{"compound": "hexagonal MnCu4In", "space_group": "P6_3mc, No. 186", "system": "(10-10) slab, 4.2 Å film", "method": "HSE06", "remark": "doubtful: the result may have an error that comes from the set-up or the analysis", "highest spin moment of any atom [μB]": 4.458}
{"compound": "CaTi2O4-type FeCr2O4", "method": "OFR2", "highest spin moment of any atom [μB]": 3.495}
{"compound": "rhombohedral ZnIn2MnO6", "space_group": "R3, No. 146", "method": "LDA", "highest spin moment of any atom [μB]": 2.914}
{"compound": "monoclinic HgZn7S7Te", "space_group": "Pm, No. 6", "system": "neutral point defect V_Zn (site 1 of 7), 32-atom cell", "method": "LDA", "highest spin moment of any atom [μB]": 0.000}
{"compound": "rhombohedral SrPuO4", "space_group": "R-3m, No. 166", "method": "SOGGA", "highest spin moment of any atom [μB]": 2.483}
{"compound": "monoclinic Ce2Br5", "space_group": "P2_1/m, No. 11", "method": "HSE06", "highest spin moment of any atom [μB]": 1.166}
{"compound": "monoclinic NiWO4", "space_group": "P2/c, No. 13", "system": "(010) slab, 5.6 Å film", "method": "HSE06", "remark": "not the ground state", "highest spin moment of any atom [μB]": 1.742}
{"compound": "trigonal CsLiTeCl6", "space_group": "P312, No. 149", "system": "neutral point defect Cs_i, 27-atom cell", "method": "r2SCAN", "highest spin moment of any atom [μB]": 0.142}
{"compound": "orthorhombic W2MoVTe8", "space_group": "Imm2, No. 44", "method": "HSE06", "remark": "doubtful", "highest spin moment of any atom [μB]": 1.771}
{"compound": "orthorhombic ZrFe12", "space_group": "Immm, No. 71", "method": "HISS", "highest spin moment of any atom [μB]": 3.156}
{"compound": "double perovskite Sr2CoNbO6", "space_group": "Fm-3m, No. 225", "system": "point defect Zn_Co, 1 in 4", "method": "r2SCAN", "highest spin moment of any atom [μB]": 3.142}
{"compound": "L12 MnNi3", "method": "r2SCAN", "highest spin moment of any atom [μB]": 3.615, "measured": "ordered moment = 3.18 μB (Cu3Au type, ordered, for Mn, 298 K, neutron diffraction)"}
{"compound": "PbMn2Br6", "system": "free-standing 2D crystal", "method": "LDA", "highest spin moment of any atom [μB]": 4.782}
{"compound": "monoclinic HfZr2VTe8", "space_group": "P2/m, No. 10", "method": "HSE06+D3(BJ)", "highest spin moment of any atom [μB]": 2.022}
{"compound": "tetragonal KMoPO5Cl", "space_group": "P4/nmm, No. 129", "system": "point defect Se_P, 1 in 4", "method": "PBEsol", "remark": "doubtful: the result may have an error that comes from the set-up or the analysis", "highest spin moment of any atom [μB]": 0.457}
{"compound": "Ir2CoNi", "space_group": "I4/mmm", "system": "Zn substituting for Co, 20% Zn", "method": "HISS", "highest spin moment of any atom [μB]": 2.329}
{"compound": "orthorhombic CrSbS3", "space_group": "Pnma, No. 62", "system": "(001) slab, 6.3 Å film", "method": "LDA", "highest spin moment of any atom [μB]": 3.269}
{"compound": "K2H2VOF5", "space_group": "C2/c", "method": "WC", "highest spin moment of any atom [μB]": 1.805}
{"compound": "tetragonal Ba2UCuO6", "space_group": "I4/m, No. 87", "system": "(100) slab, 5.7 Å film", "method": "HISS", "remark": "doubtful: the result may have an error that comes from the set-up or the analysis", "highest spin moment of any atom [μB]": 0.671}
{"compound": "Na2PuCl6", "space_group": "C2/m", "method": "PBEsol", "highest spin moment of any atom [μB]": 4.281}
{"compound": "VZn7", "space_group": "Fm-3m", "system": "Cr substituting for V, 1 in 4", "method": "HSE06", "highest spin moment of any atom [μB]": 3.593}
{"compound": "GdPdBi", "system": "(110) film, about 12 Å thick, with La for the outermost Gd", "method": "HSE12s", "highest spin moment of any atom [μB]": 7.078}
{"compound": "monoclinic VSnS4", "space_group": "C2/m, No. 12", "system": "free-standing 2D crystal, 2 layers", "method": "HISS", "remark": "doubtful: the cells may be in different spin or electronic states, so their differences needn't come from the stated change", "highest spin moment of any atom [μB]": 1.113}
{"compound": "trigonal TaTi2O6", "space_group": "P-31m, No. 162", "system": "(11-20) slab, 5.0 Å film", "method": "r2SCAN", "highest spin moment of any atom [μB]": 0.344}